Calculated properties

An O atom (bonded to 3 In and 1 Zn; to 2 In and 2 Zn without the defect; 2.78 Å from the defect) at two interstitial H from a split H2 (charge 0; as one H on metal and a hydroxyl; the metals nearest to either H are Zn at 1.6 Å, Zn at 1.9 Å, Ga at 2.3 Å, Zn at 2.5 Å and In at 2.7 Å) in amorphous InGaZnO_x (In/Ga/Zn molar ratio 3/1/2) was studied in r2SCAN (remark: such values missed their lab check; a learned potential made the glass; includes a lasting rearrangement of the glass; the sign means little, as η is near 1), where its ¹⁷O NMR quadrupolar coupling parameter C_Q equals 1.64 MHz and its EFG tensor asymmetry equals 0.97.
Within HSE06 on r²SCAN geometries, an O atom (bonded to 2 Ga and 1 Zn at 1.85 to 1.97 Å) in amorphous oxide of Ga and Zn in the atomic ratio 1:1 (defect-free quenched configuration #6) (remark: such values missed their lab check; a learned potential made the glass) is found to have a ¹⁷O NMR quadrupolar coupling parameter C_Q of 4.70 MHz.
An O atom (bonded to 1 Ga and 2 Zn at 1.84 to 1.95 Å) in amorphous oxide of Ga and Zn in the atomic ratio 2:1 (defect-free quenched configuration #4) was studied in r2SCAN (remark: such values missed their lab check; a learned potential made the glass), where its ¹⁷O NMR quadrupolar coupling parameter C_Q equals 5.31 MHz and its EFG tensor asymmetry equals 0.54.
Within LAK on r²SCAN geometries, an O atom (bonded to 1 In, 1 Ga and 2 Zn; 2.86 Å from the defect) at an O vacancy holding one H (charge -1; as H on metal; the missing O was bonded to 2 In, 1 Ga and 1 Zn; nearest metals In at 2.0 Å, In at 2.2 Å, Zn at 2.5 Å, Ga at 3.0 Å and Zn at 3.1 Å) in amorphous InGaZnO_x (In/Ga/Zn molar ratio 2/1/3) (remark: such values missed their lab check; a learned potential made the glass; metals trap two of the electrons, and in HSE06 such forms are almost never as stable as charge +1) is found to have a ¹⁷O NMR quadrupolar coupling parameter C_Q of 3.22 MHz.
Within LAK on r²SCAN geometries, an O atom (bonded to 3 Ga; 3.21 Å from the defect) at an O vacancy (charge +2; the missing O was bonded to 2 Ga; nearest metals Ga at 2.5 Å, Ga at 2.9 Å, Ga at 3.2 Å, Ga at 3.4 Å and Ga at 3.6 Å) in Ga2O3 with an amorphous structure (remark: such values missed their lab check; a learned potential made the glass; includes a lasting rearrangement of the glass) is found to have a ¹⁷O NMR quadrupolar coupling parameter C_Q of 3.84 MHz.
Within r2SCAN, an O atom (bonded to 2 In and 2 Zn at 1.96 to 2.15 Å) in amorphous oxide of In and Zn in the atomic ratio 1:2 (defect-free quenched configuration #4) (remark: such values missed their lab check; a learned potential made the glass) is found to have a ¹⁷O NMR quadrupolar coupling parameter C_Q of -2.05 MHz and an EFG tensor asymmetry of 0.61.
Within HSE06 on r²SCAN geometries, an O atom (bonded to 3 Ga; 2.02 Å from the defect) at an O vacancy (charge +2; the missing O was bonded to 3 Ga; nearest metals Ga at 1.7 Å, Ga at 2.1 Å, Ga at 2.2 Å, Ga at 2.5 Å and Ga at 3.3 Å) in amorphous oxide of In and Ga in the atomic ratio 1:5 (remark: such values missed their lab check; a learned potential made the glass) is found to have a ¹⁷O NMR quadrupolar coupling parameter C_Q of -2.51 MHz.
An O atom (bonded to 1 Ga and 2 Zn; 3.20 Å from the defect) at an O vacancy with one H 2.1 Å away (charge -1; as H on metal; the missing O was bonded to 1 Ga and 2 Zn; the metals nearest to the vacant site are Ga at 1.4 Å, Zn at 1.7 Å, Zn at 1.7 Å, Zn at 2.9 Å and Ga at 3.2 Å) in amorphous oxide of Ga and Zn in the atomic ratio 1:5 was studied in HSE06 on r²SCAN geometries (remark: such values missed their lab check; a learned potential made the glass; metals trap two of the electrons, and in HSE06 such forms are almost never as stable as charge +1), where its ¹⁷O NMR quadrupolar coupling parameter C_Q equals 5.35 MHz.
Within HSE06 on r²SCAN geometries, an O atom (bonded to 2 In and 1 Ga; 1.71 Å from the defect) at interstitial H (charge +1; as a hydroxyl; nearest metals In at 2.4 Å, In at 2.6 Å, Ga at 3.0 Å, In at 3.1 Å and In at 3.3 Å) in amorphous InGaZnO_x (In/Ga/Zn molar ratio 3/2/1) (remark: such values missed their lab check; a learned potential made the glass) is found to have a ¹⁷O NMR quadrupolar coupling parameter C_Q of 1.60 MHz.
An O atom (bonded to 3 Ga; 3.15 Å from the defect) at an O vacancy with one H 4.3 Å away (charge +1; as H on metal; the missing O was bonded to 3 Ga and 1 Zn; the metals nearest to the vacant site are Ga at 2.1 Å, Zn at 2.2 Å, Ga at 2.4 Å, Ga at 2.5 Å and Ga at 3.1 Å) in low-density amorphous structure of InGaZnO4 at 5.53 grams per cubic centimetre was studied in r2SCAN (remark: such values missed their lab check; a learned potential made the glass; the structure isn't a minimum in HSE06), where its ¹⁷O NMR quadrupolar coupling parameter C_Q equals 5.48 MHz and its EFG tensor asymmetry equals 0.21.
An O atom (bonded to 4 Zn; 2.59 Å from the defect) at interstitial H (charge -1; as H on metal; nearest metals Zn at 1.8 Å, Ga at 1.8 Å, Zn at 2.2 Å, Zn at 2.5 Å and Zn at 2.7 Å) in amorphous InGaZnO_x (In/Ga/Zn molar ratio 1/1/4) was studied in r2SCAN (remark: such values missed their lab check; a learned potential made the glass; usually not the lowest form at this charge), where its ¹⁷O NMR quadrupolar coupling parameter C_Q equals 1.69 MHz and its EFG tensor asymmetry equals 0.48.
An O atom (bonded to 1 Ga and 2 Zn; 3.15 Å from the defect) at an O vacancy holding one H (charge -1; as H on metal; the missing O was bonded to 2 In and 2 Zn; nearest metals Zn at 1.8 Å, Zn at 1.9 Å, In at 2.1 Å, In at 2.6 Å and Zn at 3.7 Å) in amorphous In-Ga-Zn oxide (In:Ga:Zn = 3:1:1) was studied in HSE06 on r²SCAN geometries (remark: such values missed their lab check; a learned potential made the glass; it may ionize in a larger cell; metals trap two of the electrons, and in HSE06 such forms are almost never as stable as charge +1), where its ¹⁷O NMR quadrupolar coupling parameter C_Q equals 5.42 MHz.
An O atom (bonded to 2 Ga and 1 Zn; 2.91 Å from the defect) at an O vacancy holding one H (charge +1; as H on metal; the missing O was bonded to 1 In and 2 Ga; nearest metals Ga at 1.8 Å, Ga at 2.2 Å, In at 3.3 Å, In at 3.4 Å and Ga at 3.5 Å) in amorphous InGaZnO_x (In/Ga/Zn molar ratio 1/2/1) was studied in LAK on r²SCAN geometries (remark: such values missed their lab check; a learned potential made the glass), where its ¹⁷O NMR quadrupolar coupling parameter C_Q equals 5.33 MHz.
Within HSE06 on r²SCAN geometries, an O atom (bonded to 3 In and 1 Ga at 1.91 to 2.21 Å) in amorphous oxide of In and Ga in the atomic ratio 1:2 (defect-free quenched configuration #5) (remark: such values missed their lab check; a learned potential made the glass) is found to have a ¹⁷O NMR quadrupolar coupling parameter C_Q of 1.45 MHz.
Within LAK on r²SCAN geometries, an O atom (bonded to 4 In; 3.11 Å from the defect) at interstitial H (charge +1; as a hydroxyl; nearest metals In at 2.6 Å, In at 2.6 Å, In at 2.6 Å, In at 2.8 Å and Zn at 2.8 Å) in amorphous oxide of In and Zn in the atomic ratio 5:1 (remark: such values missed their lab check; a learned potential made the glass; includes a lasting rearrangement of the glass) is found to have a ¹⁷O NMR quadrupolar coupling parameter C_Q of 2.69 MHz.
Within r2SCAN, an O atom (bonded to 3 Ga at 1.85 to 1.92 Å) in amorphous InGaZnO_x (In/Ga/Zn molar ratio 2/3/1) (defect-free quenched configuration #7) (remark: such values missed their lab check; a learned potential made the glass) is found to have a ¹⁷O NMR quadrupolar coupling parameter C_Q of 6.22 MHz and an EFG tensor asymmetry of 0.09.
An O atom (bonded to 3 In; 2.86 Å from the defect) at interstitial H (charge -1; as H on metal; nearest metals Zn at 1.6 Å, In at 2.0 Å, In at 3.3 Å, In at 3.3 Å and Zn at 3.4 Å) in amorphous InGaZnO_x (In/Ga/Zn molar ratio 5/1/6) was studied in r2SCAN (remark: such values missed their lab check; a learned potential made the glass; usually not the lowest form at this charge), where its ¹⁷O NMR quadrupolar coupling parameter C_Q equals 5.34 MHz and its EFG tensor asymmetry equals 0.43.
An O atom (bonded to 3 Ga; 2.83 Å from the defect) at interstitial H (charge -1; as H on metal; nearest metals Zn at 1.7 Å, Ga at 1.7 Å, Zn at 2.7 Å, Zn at 3.0 Å and Zn at 3.1 Å) in amorphous oxide of Ga and Zn in the atomic ratio 1:2 was studied in r2SCAN (remark: such values missed their lab check; a learned potential made the glass; usually not the lowest form at this charge), where its ¹⁷O NMR quadrupolar coupling parameter C_Q equals 4.39 MHz and its EFG tensor asymmetry equals 0.59.
Within r2SCAN, an O atom (bonded to 2 In and 2 Zn; 3.13 Å from the defect) (the lower in coupling of 2 such) at an O vacancy holding one H (charge +1; as H on metal; the missing O was bonded to 1 In and 3 Zn; nearest metals Zn at 1.8 Å, Zn at 2.0 Å, In at 2.4 Å, Zn at 2.5 Å and Zn at 3.0 Å) in amorphous oxide of In and Zn in the atomic ratio 1:3 (remark: such values missed their lab check; a learned potential made the glass) is found to have a ¹⁷O NMR quadrupolar coupling parameter C_Q of -3.66 MHz and an EFG tensor asymmetry of 0.50.
Within HSE06 on r²SCAN geometries, an O atom (bonded to 2 In and 1 Ga; 3.87 Å from the defect) at an O vacancy (charge 0; the missing O was bonded to 2 In and 1 Ga; nearest metals In at 1.9 Å, In at 2.1 Å, Ga at 2.2 Å, In at 3.6 Å and In at 3.6 Å) in amorphous In-Ga oxide (In:Ga = 2:1) (remark: such values missed their lab check; a learned potential made the glass; it may ionize in a larger cell) is found to have a ¹⁷O NMR quadrupolar coupling parameter C_Q of 3.91 MHz.
An O atom (bonded to 1 In, 1 Ga and 1 Zn; 3.35 Å from the defect) at interstitial H (charge -1; as a hydroxyl; nearest metals Ga at 2.4 Å, Ga at 2.4 Å, Ga at 2.5 Å, In at 2.6 Å and Ga at 2.8 Å) in amorphous InGaZnO_x (In/Ga/Zn molar ratio 1/4/1) was studied in r2SCAN (remark: such values missed their lab check; a learned potential made the glass; metals trap two of the electrons, and in HSE06 such forms are almost never as stable as charge +1; includes a lasting rearrangement of the glass), where its ¹⁷O NMR quadrupolar coupling parameter C_Q equals 3.28 MHz and its EFG tensor asymmetry equals 0.73.
An O atom (bonded to 2 Ga and 1 Zn; to 2 Ga without the defect; 3.07 Å from the defect) at an O vacancy (charge +2; the missing O was bonded to 1 In and 2 Zn; nearest metals Zn at 2.0 Å, Zn at 2.4 Å, In at 2.7 Å, Ga at 3.1 Å and Ga at 3.5 Å) in amorphous InGaZnO_x (In/Ga/Zn molar ratio 1/1/2) was studied in r2SCAN (remark: such values missed their lab check; a learned potential made the glass), where its ¹⁷O NMR quadrupolar coupling parameter C_Q equals 5.90 MHz and its EFG tensor asymmetry equals 0.37.
Within HSE06 on r²SCAN geometries, an O atom (bonded to 2 In and 1 Zn at 1.88 to 2.13 Å) in amorphous oxide of In and Zn in the atomic ratio 2:1 (defect-free quenched configuration #6) (remark: such values missed their lab check; a learned potential made the glass) is found to have a ¹⁷O NMR quadrupolar coupling parameter C_Q of 6.00 MHz.
An O atom (bonded to 2 In and 2 Ga at 1.89 to 2.32 Å) in amorphous oxide of In and Ga in the atomic ratio 3:1 (defect-free quenched configuration #6) was studied in HSE06 on r²SCAN geometries (remark: such values missed their lab check; a learned potential made the glass; the sign means little, as η is near 1), where its ¹⁷O NMR quadrupolar coupling parameter C_Q equals -2.31 MHz.
An O atom (bonded to 3 In; 2.73 Å from the defect) at an O vacancy (charge 0; the missing O was bonded to 4 In; nearest metals In at 1.8 Å, In at 2.0 Å, In at 2.4 Å, In at 2.7 Å and In at 3.6 Å) in amorphous InGaZnO_x (In/Ga/Zn molar ratio 4/1/1) was studied in LAK on r²SCAN geometries (remark: such values missed their lab check; a learned potential made the glass; it may ionize in a larger cell), where its ¹⁷O NMR quadrupolar coupling parameter C_Q equals 4.58 MHz.
An O atom (bonded to 3 Ga; 3.39 Å from the defect) at an O vacancy holding two H (charge 0; as two H on metals; the missing O was bonded to 3 Ga; nearest metals Ga at 1.9 Å, Ga at 2.1 Å, Ga at 2.6 Å, Ga at 3.0 Å and Ga at 3.4 Å) in amorphous oxide of Ga and Zn in the atomic ratio 5:1 was studied in r2SCAN (remark: such values missed their lab check; a learned potential made the glass), where its ¹⁷O NMR quadrupolar coupling parameter C_Q equals 2.30 MHz and its EFG tensor asymmetry equals 0.53.
Within HSE06 on r²SCAN geometries, an O atom (neighbours Ga at 1.85 Å (which has 4 O), Ga at 1.90 Å (4 O), Zn at 1.92 Å (4 O); 2.28 Å from the defect) at an O vacancy (charge 0; the missing O was bonded to 1 In, 1 Ga and 2 Zn; nearest metals In at 1.5 Å, Zn at 1.8 Å, Ga at 2.0 Å, Zn at 2.5 Å and Ga at 3.6 Å) in amorphous InGaZnO_x (In/Ga/Zn molar ratio 1/3/2) (remark: such values missed their lab check; a learned potential made the glass) is found to have a ¹⁷O NMR quadrupolar coupling parameter C_Q of 5.38 MHz and an EFG tensor asymmetry of 0.59.
Within HSE06 on r²SCAN geometries, an O atom (bonded to 3 In and 1 Zn; 3.92 Å from the defect) at interstitial H (charge -1; as H on metal; nearest metals Zn at 1.7 Å, In at 1.9 Å, Zn at 2.5 Å, Ga at 2.9 Å and In at 3.2 Å) in amorphous InGaZnO_x (In/Ga/Zn molar ratio 5/1/3) (remark: such values missed their lab check; a learned potential made the glass; usually not the lowest form at this charge) is found to have a ¹⁷O NMR quadrupolar coupling parameter C_Q of 2.15 MHz.
Within HSE06 on r²SCAN geometries, an O atom (bonded to 4 Zn at 1.94 to 2.00 Å) in amorphous oxide of In and Zn in the atomic ratio 1:5 (defect-free quenched configuration #6) (remark: such values missed their lab check; a learned potential made the glass) is found to have a ¹⁷O NMR quadrupolar coupling parameter C_Q of 1.54 MHz.
An O atom (bonded to 1 In and 2 Ga; 3.26 Å from the defect) at an O vacancy holding one H (charge +1; as H on metal; the missing O was bonded to 1 In, 1 Ga and 2 Zn; nearest metals Zn at 1.9 Å, Zn at 2.0 Å, Ga at 2.4 Å, In at 2.4 Å and Zn at 2.9 Å) in amorphous InGaZnO_x (In/Ga/Zn molar ratio 1/3/6) was studied in LAK on r²SCAN geometries (remark: such values missed their lab check; a learned potential made the glass), where its ¹⁷O NMR quadrupolar coupling parameter C_Q equals 4.17 MHz.